Computed values

DFT-HSE06 run on zinc blende Ge₀.₅Si₀.₅ (F4̄3m), Nb-for-Ge substitution, ordered structure, charge state -1, 2 unpaired electrons (remark: from a small supercell, whose images affect the defect strongly) finished: Nb–Si interatomic distance (4 closest Si neighbours) = 2.49 Å, harmonic niobium–silicon stretch constant for the 4 closest silicon atoms = 9.5 eV/Å²